Simulation summary

formula; symmetry; system; theory; remark; 0 K emission peak width (FWHM) for capture of a VBM hole by the -1 charge state [eV]
monoclinic HfO₂; P2₁/c, #14; F interstitial defect neighboring a H interstitial defect, net spin 0 μB at charge 0 and 1 μB at charge -1; HSE06 hybrid DFT; "one charge is never the lowest (negative U); the host also self-traps holes; such values missed their lab check"; 0.52